Calculated properties

formula  space group  system  functional  remark  result
bare CoSi2(111), ending in a Si-Co-Si trilayer  -  ordered monolayer of the carboxylic acid C9H18O2 (R-COOH → RCOO* + ½ H2, R = octyl)  BEEF-vdW on rev-vdW-DF2 geometries  not checked against measurements; a small difference, which magnifies errors  reaction energy per additional molecule as coverage goes from 3.28 to 4.10 nm⁻² (negative if favourable) -3.0 eV
amorphous Ga-Zn-O with Ga:Zn = 5:1  -  Ga atom (bonded to 4 O at 1.79 to 1.89 Å) (the higher in coupling of 2 such), melt-quench model no. 6, without defects  r2SCAN  such values missed their lab check; a learned potential made the glass  nuclear quadrupole coupling constant C_Q of ⁷¹Ga -9.9 MHz; quadrupole asymmetry parameter η 0.83
free-standing HfO₂ slab (parent phase: polar orthorhombic Pca21, orientation: (100), cation layers: 6)  -  c is the polar axis, 1×2 cell, bare, 1 Nb substituting Hf plus 1 N substituting O per 51 Å² cell, in the second cation layer  one-shot HSE06 on r²SCAN+rVV10 orbitals and geometries  not checked against measurements; the doped film is only metastable  Nb solution energy with monoclinic NbON as source and monoclinic HfO₂ as sink 0.333 eV per Nb
the reaction cyclo[C(CH3)(NCH3)N(CH3)SiH]* → SiHN(C(CH3)(NCH3))(CH3)* on Ni/Si-terminated NiSi(010) (axes b < a < c)  -  -  optB88-vdW//rev-vdW-DF2  the same calculation in rev-vdW-DF2 missed its lab check  activation energy from the adsorbed reactant 0.15 eV
gaseous AlHF2  -  name: difluorohydridoaluminium  binary-encounter-Bethe (BEB) theory on G0W0 levels//ωB97X-D3(BJ)  not checked against measurements  Maxwellian electron-impact ionization rate coefficient at Te = 2 eV 2.4e-17 m³/s; Maxwellian electron-impact ionization rate coefficient at Te = 3 eV 3.5e-16 m³/s; Maxwellian electron-impact ionization rate coefficient at Te = 5 eV 3.6e-15 m³/s; Maxwellian electron-impact ionization rate coefficient at Te = 10 eV 2.5e-14 m³/s
rhombohedral Bi₂Te₃  -  Hf substitutional on Bi (Hf_Bi)  r²SCAN+rVV10  -  Bader charge on Hf for defect charge state q = +1 1.87 e
amorphous SiO₂ surface with F at an areal density of 4.1 atoms/nm²  -  C atom (in C8H24MoN4; bonded to 3 H and N; one of 8 alike) of reacted Mo(NMe2)4 (inserted into a surface Si-O bond), at a coverage of 0.69/nm²  r²SCAN+rVV10  one small patch, and a learned potential made the glass; the surface is metastable, as it has a lower form; other products may be lower  min. C-H bond distance 1.09 Å; largest bonded C–H distance 1.10 Å; carbon–nitrogen bond length 1.45 Å; height z (z = 0 at the top heavy atom of the adsorbate-free surface) 2.6 Å
p(2×2) asymmetric-dimer reconstruction of clean Si(100)  -  Pt atom (bonded to 5 C, and to Si of the surface) of intact adsorbed Pt(MeCp)Me3, at a coverage of 0.85/nm²  HSE06 ΔSCF on r²SCAN+rVV10 geometries  not checked against measurements; partly dissociated, with a bond stretched by over 18%; at best metastable, as a reacted form is lower; less sure for a transition metal in a compound  core-level Pt 4f7/2 binding-energy shift (relative to Pt bonded to 8 C in gaseous Pt(MeCp)Me3) -1.04 eV
amorphous In-Ga-O with In:Ga = 3:1  -  O atom (bonded to 3 In and 1 Ga; 3.34 Å from the defect) at an O vacancy with one H 2.6 Å away (charge -1; as H on metal; the missing O was bonded to 3 In; the metals nearest to the vacant site are In at 1.6 Å, In at 2.2 Å, In at 2.5 Å, In at 2.8 Å and Ga at 3.0 Å)  r2SCAN  such values missed their lab check; a learned potential made the glass; it may ionize in a larger cell; metals trap two of the electrons, and in HSE06 such forms are almost never as stable as charge +1  nuclear quadrupole coupling constant C_Q of ¹⁷O 1.22 MHz; quadrupole asymmetry parameter η 0.85
alpha-quartz GeO2  P3121  F on O's site next to Si on Ge's site, charge +1, atom: F with 1 Si at 1.59 Å, part of the defect  HSE06 ΔSCF on r²SCAN geometries  such values missed their lab check, which had only other elements  F 1s binding energy minus that of fluorine substituting for oxygen in charge state +1 -1.45 eV
single Pt adatom on single-layer WS₂ with its in-plane lattice constant expanded by 1.5% in both directions  -  -  rev-vdW-DF2  the same calculation in r2SCAN+rVV10 missed its lab check on barriers  lowest hopping diffusion barrier 0.578 eV
pristine bixbyite Y₂O₃(111) surface  -  reaction Y(SCH3)3* + 3 H* (on O) → Y vacancy holding 3 H + Y(SCH3)3(g) at a top Y atom (originally bonded to 5 O), 1.94 nm² supercell  ωB97M-V//r²SCAN+rVV10  not checked against measurements; a state may be metastable  desorption energy (E_des) of the etch product 7.63 eV